Calculated properties

DFT (LDA) run on TiO2 with a rutile-type crystal structure, (110) film strained 50% of the way to the lattice of RuO2, space group Cmm2, the ideal rutile cell's axes a ≤ b, single domain at 0 K and fixed strain (remark: the same calculation in r2SCAN+rVV10 missed its lab check; functionals disagree on how polar it is; the cell is polar, so this may be a frozen ferroelectric's response; undoped rutile TiO2 comes out much too soft) finished: mean static relative permittivity = 610, static dielectric constant εs normal to the film plane = 384, εs along a = 298, static dielectric constant along b = 298, static dielectric constant along c = 1230